| compound | space group | theory | result |
|---|---|---|---|
| Sc₆AsP₃ | P2₁/m | r2SCAN meta-GGA | volume 20.1 Å³/atom |
| C₁₂H₂₄Al₂F₁₂N₂₄Zn₃ | R3̄ | HSE06 hybrid DFT | computed band gap 5.60 eV |
| Ba2MgAg3Zn4 | P-4m2 | r2SCAN meta-GGA | absorption of a small sphere in water (400 to 700 nm) 25 μm²/μm³; absorption of a small sphere in water (700 to 1350 nm) 3.5 μm²/μm³ |
| BaLa2ScO5 | Immm | r2SCAN meta-GGA | energy of formation -3.42 eV/atom |